According to PBE+D3(BJ), AlGaCl6 [C2] has a lattice parameter a of 5.995 Å, a unit cell dimension b of 10.38 Å, a lattice parameter c of 6.184 Å, a mass per unit volume of 2.815 g cm⁻³, a ⟨d_NN⟩ of 2.338 Å and a conventional unit-cell parameter β of 108.4 degrees.